Simulation summary

Within r2SCAN+rVV10, tetragonal In2Ba3O5Cl2 [#139] (partner: Ag(111)) is found to have an adhesion energy per unit area on Ag(111) calculated with r2SCAN+rVV10 of 0.41 J/m^2, a ratio of work of adhesion to work of cohesion for the interface with Ag(111) (DFT, r2SCAN+rVV10) of 0.18 and an interface energy with Ag(111) (r2SCAN+rVV10) of 1.03 J/m^2.
Within r2SCAN+rVV10, monoclinic HfSi2O6 [#15] is found to have an adhesion energy per unit area on Ag(111) calculated with r2SCAN+rVV10 of 0.18 J/m^2, an interface energy with Ag(111) (r2SCAN+rVV10) of 2.30 J/m^2 and a ratio of work of adhesion to work of cohesion for the interface with Ag(111) (DFT, r2SCAN+rVV10) of 0.07.